Computed values

MgScO(BO3) (Pmc21) by r2SCAN -> formation enthalpy -3.21 eV/atom
A15 niobium-germanium by r2SCAN (remark: the magnetic order is undecided) -> maximum local magnetic moment 0.09 μB, magnetisation μ_0M 0.09 T, magnitude of the spin polarization at the Fermi level 9 %, magnetic energy difference ΔE = E_other − E_FM (lowest-energy other order) 1 meV per magnetic atom
Nb2Au2Hg7Pb5S4 (Pm, No. 6) by r2SCAN -> magnetization M 0.00 Bohr magnetons per atom
ScIn7O12 (scandium indium oxide) (R-3, No. 148), gap: HSE06, wavelength: 589, thickness: 500 by an independent-particle absorption spectrum (r2SCAN, shifted to HSE06's gap) -> computed energy of the absorption threshold above the fundamental gap 0.35 eV, real part of the complex refractive index at 589 nm 2.07, Δn(589 nm) 0.049
NaTcO3 (sodium technetium oxide) (Pnma, No. 62) by r2SCAN -> cell volume per atom 11.0 Å³ per atom
TlScHf2N2 (thallium scandium hafnium nitride) (P63/mmc, No. 194), neutral nitrogen vacancy (V(N)) by LDA -> vacancy-induced change in total magnetic moment 0.00 μB
Sc5GeTa18S36 (P321) by r2SCAN+rVV10 -> formation enthalpy -1.49 eV/atom
Cd5Mn2O8 (Immm) by r2SCAN+U -> ρ 6.84 g/cm^3, energy relative to competing phases 57 meV per atom
HfTaSi2 (P21/m) by r2SCAN -> cell volume per atom 15.9 Å³ per atom
Ca3GeSe3S (I-4, No. 82) by r2SCAN+rVV10 -> magnetization M 0.00 Bohr magnetons per atom
Sr2AlCrO5 (Ima2) by r2SCAN -> bulk modulus K 137 GPa
In6Al6SbAs11 (P1) by r2SCAN+rVV10 -> shear modulus of elasticity 35 GPa, E 90 GPa
MgZr2Cu2 intermetallic (P4/mbm, No. 127), (210)-oriented surface by r2SCAN -> surface energy σ 1.73 J m-2
Mg3BeGa8Te16 (magnesium beryllium gallium telluride) (P-4, No. 81) by HSE06 -> computed VBM–CBM gap 2.05 eV
AgCu3I4 (P-43m) by r2SCAN -> cell volume per atom 29.2 Å³ per atom
indium(III) arsenate (Cmcm, No. 63) by an optimally tuned hybrid (PBE-based) -> optimally tuned short-range exact-exchange fraction 28.2 %, Wannier spread Ω of the orbital used for tuning 0.84 Å²
Rh3In6Te (Fmm2) by r2SCAN -> shear modulus of elasticity 43 GPa, E 113 GPa
Ba2CoSbO6 (P-6m2) by r2SCAN+U -> relative mass loss Δm/m_0 for the first O2 release step 1.0 %
BeAl2SnAs4 (beryllium aluminum tin arsenide) (I-4, No. 82), hydrogen interstitial (H(i)) by r2SCAN+rVV10 -> excess volume of the cell with one added H atom over the pristine cell 12.5 Å3, net spin moment change of the simulation cell after inserting one hydrogen atom 0.00 μB
InZr3S6 (indium zirconium sulfide) (R-3, No. 148) by r2SCAN+rVV10 -> formation enthalpy -1.59 eV/atom
dithallium telluride (P63/mmc, No. 194) by r2SCAN -> magnetization M 0.00 Bohr magnetons per atom
Ba2H2Te (I4/mmm, No. 139) by r2SCAN+rVV10 -> formation enthalpy -1.25 eV/atom
Ba2EuZn2 (I4/mmm) by r2SCAN -> ρ 5.16 g/cm^3, energy relative to competing phases 24 meV per atom, cohesive energy 2.02 eV/atom, electronic DOS g(E_F) 0.92 per eV per atom
Nb7As2S14 (P21), (010) surface by r2SCAN -> ΔE_ads of undissociated NH3 at the r²SCAN level -0.40 eV
YCu2 (P6/mmm), (0001) surface by r2SCAN -> surface energy σ 1.34 J m-2
Sn2(OH)Cl2F3 (P1) by HSE06 -> computed lowest direct bandgap 4.28 eV
Ca7Pb2Ge7F48 (P1, No. 1) by HSE06 -> computed band gap with SOC 4.89 eV
Ca5Cu2Ga2As4S2 (R3m, No. 160) by DD-r2SCANH with spin-orbit coupling -> energy by which the lowest direct gap exceeds the band gap with the DD-r2SCANH functional 0.00 eV
RhTe (P63/mmc), (11-20) surface, slab: large by RPBE -> DFT-RPBE adsorption energy E_ads of H -0.08 eV, ΔE_CH3* (RPBE) 1.21 eV, RPBE adsorption energy difference ΔE_H − ΔE_CH3 -1.29 eV
RbTiVS4 (rubidium titanium vanadium sulfide) (Cm, No. 8) by HSE06 -> computed lowest direct bandgap 1.15 eV
magnesium bismuthate (P-31m, No. 162) by HSE06 -> computed lowest direct bandgap 2.14 eV, computed band gap with SOC 2.08 eV [measured: Bi2MgO6 (P42/mnm): optical gap = 1.8 eV (diffuse reflectance); Bi2MgO6 (phase not stated): band gap = 1.8 eV (approximate, n-type conductor)]
ordered Sr0.5Ca0.5O2 (C2, No. 5) by HSE06 -> computed lowest direct bandgap 5.63 eV, computed band gap with SOC 5.10 eV